We ran derived from a calculation of effective masses (r2SCAN on HSE06's structure, without spin-orbit coupling) on B1 CaTe and found that its electron Fermi surface complexity factor is 4.2.
We ran derived from a calculation of effective masses (r2SCAN on HSE06's structure, without spin-orbit coupling) on hexagonal CuScTe<sub>2</sub> in P6<sub>3</sub>mc and found that its electron Fermi surface complexity factor is 8.9.
We ran derived from a calculation of effective masses (r2SCAN on HSE06's structure, without spin-orbit coupling) on LN-type ZnTiO<sub>3</sub> and found that its electron Fermi surface complexity factor is 10.4.